Computed values

[G0W0@ωB97X-D3(BJ)//ωB97X-D3(BJ)] gaseous Co(EtCp)H, name: (ethylcyclopentadienyl)hydridocobalt (remark: not checked against measurements): binding energy of occupied level 31, counted from the highest, with levels of like energy grouped = 22.5 eV, binding energy of occupied level 32, counted from the highest, with levels of like energy grouped = 24.7 eV, binding energy of occupied level 33, counted from the highest, with levels of like energy grouped = 27.2 eV
[G0W0@ωB97X-D3(BJ)//ωB97X-D3(BJ)] gaseous Ni(OH)(Me-amd), name: (N,N'-dimethylacetamidinato)(hydroxo)nickel (remark: not checked against measurements): binding energy of occupied level 31, counted from the highest, with levels of like energy grouped = 16.6 eV, binding energy of occupied level 32, counted from the highest, with levels of like energy grouped = 17.5 eV, binding energy of occupied level 33, counted from the highest, with levels of like energy grouped = 21.3 eV, binding energy of occupied level 34, counted from the highest, with levels of like energy grouped = 23.2 eV, binding energy of occupied level 35, counted from the highest, with levels of like energy grouped = 23.9 eV, binding energy of occupied level 36, counted from the highest, with levels of like energy grouped = 26.6 eV
[G0W0@ωB97X-D3(BJ)//ωB97X-D3(BJ)] gaseous Ru(cod)(CO)3, name: tricarbonyl(1,5-cyclooctadiene)ruthenium (remark: not checked against measurements): binding energy of occupied level 31, counted from the highest, with levels of like energy grouped = 34.3 eV